Compound & Symmetry & Method & Shortest La–Co bond length [Å] & Shortest Co–Ga bond length [Å] & Ga–Ga nearest-neighbor distance [Å] \\
\hline
monoclinic Ga2CoLa4 & P21/m, no. 11 & r²SCAN & 2.38 & 2.45 & 2.96 \\